DFT results

| Formula | Case | Method | Remark | Result |
|---|---|---|---|---|
| inward diffusion of N at the W(110) surface | the most weakly bound atom of an adsorbed layer of 5.3 N atoms/nm² (3 per cell), with the others left on the surface, from its most stable site on the surface to that up to 2.15 Å deep | RPBE + harmonic transition-state theory on rescaled rev-vdW-DF2 geometries and vibrations | not checked against measurements | log10 of the rate coefficient in 1/s at 200 °C -16.9; log10 of the rate coefficient in 1/s at 300 °C -11.8; log10 of the rate coefficient in 1/s at 400 °C -8.2 |
| aqueous cleavage of the Hf-O bond of Hf(OH)3-OAl(OH)2(H2O) (a cluster model of doped or mixed HfO2) by water | hydrolysis in pure water, 3 additional explicit water molecules | PBE0-D3(BJ)/SMD//B3LYP-D4 | this method missed its lab check; includes the metal's uptake of water; the metal may hold too few waters; forms with a further bridge, which can be much lower, were left out | relative Gibbs energy of the pre-reactive complex (25 °C, separated reactants as zero) -70.1 kJ/mol; Gibbs free energy of activation for Hf–O bond cleavage at 25 °C relative to the separated reactants -15.8 kJ/mol; free energy of the product complex with respect to the isolated reactants at 25 °C -63.4 kJ/mol |